DFT results

Q: What does r2SCAN on HSE06 geometries give for the (B_Ga + O_As) complex in GaAs (charge 0, spin 1/2, about C3v symmetry, nucleus: O with 3 Ga at 1.99 Å, part of the defect, 3.58 Å from the atom with the most spin) (remark: this charge is never the stable one; in a test radical the isotropic part was over 25% off the all-electron value)?
A: The a_iso(¹⁷O) is -42.2 MHz and the anisotropic part b of the ¹⁷O hyperfine interaction (A∥ = a_iso + 2b) is -1.44 MHz.